Simulation summary

rhombohedral Li2HN (R3m) was studied in r2SCAN meta-GGA, where its calculated Eg^dir equals 3.226 eV.
Within mBJ, tetragonal YPb2NbO6 (P4/mmm) (in the unit cell of ScPb2NbO6) (remark: doubtful) is found to have a hole effective mass (harmonic mean over directions) of 0.714 m_0.
Within DFT (PBE), monoclinic ordered ZnZr0.5Ti0.5O3 (C2/m) is found to have a hole effective mass (harmonic mean over directions) of 0.891 m_0.
Within DFT (PBEsol), trigonal VTa2C3 (P-3m1) is found to have a formation energy of -0.59 eV per atom.
Within MACE-MPA-0 (machine-learned potential), a 2D sheet of PbSnO2 (+1% in-plane uniaxial strain perpendicular to the shortest lattice vector) is found to have an E_strained − E_unstrained of 0.134 meV per atom and a uniaxial stress (tension positive) of 0.104 N/m.
CuPt-ordered Ga0.5Al0.5As (ε_[0001] = -1.5%, uniaxial) was studied in DFT (PBE), where its E_strained − E_unstrained equals 2.062 meV per atom and its longitudinal stress in uniaxial tension (+) or compression (−) equals -1.824 GPa.
hexagonal NiPt (P-6m2) (+3.6% strain along [0001], no Poisson relaxation) was studied in DFT-LDA (remark: doubtful), where its E_strained − E_unstrained equals 18.98 meV per atom.
W3MoSe2Te6 (Pm) (+1% biaxial strain in the (001) plane, other dimensions held) was studied in rVV10, where its electronic density of states near the Fermi level (within about 0.4 eV) equals 0.301 states/eV per atom.
hexagonal AlBP2 (P-6m2) was studied in vdW-DF-cx, where its cell volume per atom equals 23.2 Å^3/atom.
Cu2FeSSe2 (P3m1) (-1% uniaxial strain along [11-20]) was studied in DFT (PBEsol), where its average transverse strain equals 0.384 %.
tetragonal AuTlSe2 (I-4m2) ((001) plane strained biaxially by -1%) was studied in LAK, where its electronic density of states near the Fermi level (within about 0.2 eV) equals 0.704 states/eV per atom and its average vF equals 3.933 10⁵ m/s.
SnSi2O6 (C2) was studied in GW (G0W0@PBE), where its calculated Eg^dir equals 6.338 eV.